Computed values

Calculations on a C atom (bonded to H, C and S; C-C 1.36 Å, C-S 1.71 Å) of intact adsorbed thiophene on clean α-Al2O3(0001) (surface concentration Γ = 0.73 nm⁻²) with HSE06 ΔSCF on r2SCAN+rVV10 geometries (remark: not checked against measurements) yield a core-level C 1s binding-energy shift (relative to C bonded to H, C and S in gaseous thiophene) of 0.06 eV.
Calculations on a C atom (in C3H10HfNO2; bonded to 3 H and N) of the adsorbed product of the step O-Hf(NEtMe)2(OH)* + H2O → O-Hf(NEtMe)(OH)2* + HNEtMe (earlier: Hf(NEtMe)4 binds at O-H and loses NEtMe as HNEtMe, then H2O replaces the grafted group's NEtMe with OH, releasing HNEtMe) on α-cristobalite SiO2(101) surface with 4.9 single silanol groups per nm² (surface concentration Γ = 0.61 nm⁻²) with r2SCAN ΔSCF on r2SCAN+rVV10 geometries (remark: not checked against measurements; the product may have lower forms) yield a C 1s CLS (reference: C bound to 3 H and 1 N in gas-phase TEMAHf) of 0.52 eV, a carbon 1s chemical shift (initial-state part only) vs. C bonded to 3 H and N in gas-phase tetrakis(ethylmethylamino)hafnium of 0.83 eV and a contribution of final-state effects to the C 1s XPS shift relative to carbon bonded to 3 H and N in gaseous tetrakis(ethylmethylamido)hafnium of -0.31 eV.
Calculations on a C atom (in C9H9O3Ru; bonded to 2 H, C and Ru) of the adsorbed product of the step Ru(dmbd)(CO)3 → C9H9O3Ru* + H* (Ru(dmbd)(CO)3 dissociates at a C-H bond of one of the diene's methyls; dmbd = 2,3-dimethylbutadiene) on bare Ru(0001) slab (surface concentration Γ = 0.99 nm⁻²) with RPBE ΔSCF on r2SCAN+rVV10 geometries (remark: not checked against measurements; the product may have lower forms) yield a core-level C 1s binding-energy shift (relative to C bonded to 2 H, C and Ru in gaseous Ru(dmbd)(CO)3, after adding the adsorbate-free surface's work function) of -0.64 eV.
With HSE06 ΔSCF on r2SCAN+rVV10 geometries, we obtain for a C atom (bonded to 3 H and C) of intact adsorbed EtI on amorphous HfO2 bearing 6.7 OH groups per square nanometer (surface concentration Γ = 0.84 nm⁻²) (remark: not checked against measurements; one small patch, and a learned potential made the glass) a core-level C 1s binding-energy shift (relative to C bonded to 3 H and C in gaseous EtI) of -1.18 eV.
With PBEsol ΔSCF on r2SCAN+rVV10 geometries, we obtain for a C atom (bonded to 2 H and 2 C; C-C 1.52 Å) of intact adsorbed BuSH on Mo(110), with half a layer of O in threefold hollows (2×1) (coverage 0.89 per nm²) (remark: not checked against measurements; at best metastable, as a reacted form is lower; the hole is probably overscreened in this small cell) a core-level C 1s binding-energy shift (relative to C bonded to 2 H and 2 C in gaseous BuSH, 1.52 and 1.53 Å from its heavy neighbours, after adding the adsorbate-free surface's work function) of -0.66 eV.
Calculations on a C atom (in CF2; bonded to 2 F, and to 2 Si of the surface) of reacted CF2 (inserted into a surface Si-Si bond) on Si(100)-(2×1), with one Cl on each dimer atom (coverage 0.85 per nm²) with PBEsol ΔSCF on r2SCAN+rVV10 geometries (remark: not checked against measurements; other products may be lower) yield a C 1s binding energy shift relative to C bonded to 2 F in gas-phase CF2 of -5.24 eV.
With PBEsol ΔSCF on r2SCAN+rVV10 geometries, we obtain for a C atom (in C2H6B; bonded to 3 H and B, and to Ir of the surface) of reacted BMe3 (split into C2H6B (on Ir) and CH3 (on Ir)) on bare Ir(111) slab (surface concentration Γ = 0.98 nm⁻²) (remark: not checked against measurements; other products may be lower) a core-level C 1s binding-energy shift (relative to C bonded to 3 H and B in gaseous BMe3, after adding the adsorbate-free surface's work function) of -0.76 eV.